formula  case  method  remark  mean effective coordination number of In  mean bond length of In [Å]  mean Bader charge of In [e]  mean change in the bond vectors far from the dopants [Å]
β-Ga$_2$O$_3$(100) slab in vacuum (6 cation layers, bulk space group C2/m)  bare (2×1) cell, 1 In_Ga per 35 Å², dopants in the outermost cation layer, indexed on a 12.2 × 3.0 × 5.8 Å cell  r2SCAN+rVV10  not checked against measurements  5.0  2.108  1.95  0.00